First-principles data

* wurtzite AlN (P63mc), interstitial H, charge 0, spin 1/2, about C3v symmetry, nucleus: Al with 4 N at 1.89 to 1.90 Å, 2.45 Å from the atom with the most spin, mean of 3 alike: DD-PBE0 on HSE06 geometries (remark: this charge is never the stable one; the isotropic part lacks core polarization) isotropic ²⁷Al hyperfine coupling a 4.56 MHz, axial ²⁷Al hyperfine coupling b (A∥ = a + 2b) 1.03 MHz
* sapphire (aluminium oxide), substitutional Fe impurity at the Al site, charge 0, spin 5/2, about C3 symmetry, nucleus: Al with 6 O at 1.85 to 1.97 Å, 2.82 Å from the atom with the most spin, mean of 3 alike: DD-PBE0 on HSE06 geometries (remark: the isotropic part lacks core polarization) isotropic ²⁷Al hyperfine coupling a 0.42 MHz, axial ²⁷Al hyperfine coupling b (A∥ = a + 2b) 0.85 MHz